First-principles data

Q: What does PBEsol give for CrLu3Nd3SbTe (#174)?
A: The heat of formation is -0.55 eV atom⁻¹.

Q: What does r2SCAN+rVV10 give for Pb2F3 (#11)?
A: The heat of formation is -2.30 eV atom⁻¹.

Q: What does r2SCAN+U+rVV10 give for Al2Ni2O5 (#51)?
A: The heat of formation is -2.40 eV atom⁻¹.

Task: estimate the r2SCAN+U result for TiGeMoO6 (#113).
Answer: heat of formation -2.39 eV atom⁻¹

Task: estimate the r2SCAN result for Mn4HfP2 (#136).
Answer: heat of formation -0.64 eV atom⁻¹

Task: estimate the r2SCAN result for Tc7SiO24 (Pm-3m).
Answer: heat of formation -1.47 eV atom⁻¹

Experimentally, SrBr2 (P4/n) has a formation enthalpy of -716 kJ/mol (298 K).
Task: estimate the r2SCAN result for SrBr2 (Pnma).
Answer: heat of formation -2.42 eV atom⁻¹

Task: estimate the r2SCAN+U result for CrBF6 (#111).
Answer: heat of formation -2.84 eV atom⁻¹

Task: estimate the r2SCAN result for GaSi (C2221).
Answer: heat of formation 0.05 eV atom⁻¹

Task: estimate the r2SCAN+U result for MgCu5O8 (#119).
Answer: heat of formation -0.92 eV atom⁻¹

Q: What does r2SCAN give for CoTaSi2 (#64)?
A: The heat of formation is -0.53 eV atom⁻¹.

Q: What does r2SCAN give for Sr2LaScO5 (P-421m)?
A: The heat of formation is -3.40 eV atom⁻¹.